DFT results

formula  space group  system  functional  remark  result
(010)-oriented barium orthosilicate surface  P21/m, No. 11  5.7 Å slab  HSE12s  -  conduction band minimum below the vacuum level 1.01 eV
Ti2Rh  I4/mmm  Pd substituting for Rh, 1 in 9  TM  doubtful: it includes the strain energy of another functional's geometry  substitution energy E_sub 0.72 eV
La5IrGa2  Pbam  neutral La vacancy (next to 2 Ir), 32-atom cell, from the pure elements  vdW-DF  doubtful: it includes the strain energy of another functional's geometry  defect formation energy 1.64 eV
Sc4S  R-3m, No. 166  -  r²SCAN-L  -  density of states N(E) averaged over approximately EF ± 0.2 eV 1.331 states/eV per atom